First-principles data

Mo$_{3}$WTa (Cm, no. 8) ((001)-plane biaxial strain: -1.2%) was studied in PBEsol, where its volume per atom equals 16 A^3/atom.